Ir₉Nb₂Hf (No. 164) by revTPSS (remark: doubtful: it includes the strain energy of another functional's geometry) → ΔH_mix relative to NbIr₃ (Pm3̄m) and HfIr₃ (Pm3̄m) -14.76 meV/atom